Within HSE06, interstitial H near SiO2 on Si-strained Si0.75Ge0.25(110) (4.3 Å into the amorphous SiO2 from interface 1, bonded to 1 Si at charge +1, bonded to 1 Si at charge -1) (remark: one site in one model; one charge is only metastable; its rebonding leaves an atom further out short of a bond; this method missed its lab check) is found to have a thermodynamic charge transition level ε(+1/0) referenced to the Si0.75Ge0.25 valence band maximum of 1.54 eV, an E_C − E_t (+1/0, Si0.75Ge0.25) of -0.65 eV, an ε(+1/0) − E_VBM, a-SiO2 of 5.36 eV, an E_CBM(a-SiO2) − ε(+1/0) of 2.11 eV, a thermodynamic charge transition level ε(0/-1) referenced to the Si0.75Ge0.25 valence band maximum of -0.69 eV and an E_C − E_t (0/-1, Si0.75Ge0.25) of 1.59 eV.
Within HSE06, a Si vacancy with added 2 H near the interface of pseudomorphic Si0.75Ge0.25 on Si(001) (3.4 Å into the Si from interface 1) (remark: one site in one model; one charge is only metastable; this method missed its lab check) is found to have a thermodynamic charge transition level ε(+2/+1) referenced to the Si0.75Ge0.25 valence band maximum of -0.34 eV, a thermodynamic charge transition level ε(+1/0) referenced to the Si0.75Ge0.25 valence band maximum of -0.26 eV and a thermodynamic charge transition level ε(-1/-2) referenced to the Si0.75Ge0.25 valence band maximum of 1.04 eV.
Within HSE06, interstitial H near the interface of HfO2/SiO2 on Si0.75Ge0.25(001) strained to Si (1.4 Å into the amorphous SiO2 from interface 4, the lower (001) face of Si0.75Ge0.25 against SiO2, bonded to 1 Si at charge +1, bonded to 1 Si at charge -1) (remark: one site in one model; its rebonding leaves an atom further out short of a bond; this method missed its lab check) is found to have a thermodynamic charge transition level ε(0/-1) referenced to the Si0.75Ge0.25 valence band maximum of 0.70 eV, an E_C − E_t (0/-1, Si0.75Ge0.25) of 0.21 eV, an ε(0/-1) − E_VBM, a-HfO2 of 4.21 eV, an E_CBM(a-HfO2) − ε(0/-1) of 1.34 eV, an ε(0/-1) − E_VBM, a-SiO2 of 4.80 eV and an E_CBM(a-SiO2) − ε(0/-1) of 2.67 eV.